compound  space group  case  functional  calculated Eg^dir [eV]
cubic Li3SbSe4  P-43m, #215  -  HSE  3.000
tetragonal K2SeO4  I4/mmm, #139  cell parameters taken from K2TeO4  HSE  2.307
hexagonal AlS (aluminum sulfide)  P6_3/mmc, #194  at p = 6 GPa  rVV10  2.270
Li2SnGeSe3S  Cm  +1.6% biaxial strain in the (100) plane, other dimensions held  BEEF-vdW  1.620
trigonal ZrSn2S4Se2  P3m1, #156  +3% uniaxial deformation along [11-20]  r²SCAN  1.408
rhombohedral RbHS  R3m, #160  at p = 3 GPa  DD-r2SCANH  6.156
monoclinic Ge3O4  P2_1/c, #14  -  HSE  3.472
rhombohedral ZnAlAsSe  R3m, #160  -  LDA  1.208